| Compound | Symmetry | Theory | ΔE_mix vs. R3m Ba3SiS4O and R3m Ba3SiSe4O [meV atom⁻¹] |
|---|---|---|---|
| Ba3OSSe3Si | Cm, monoclinic | LDA | -4.076 |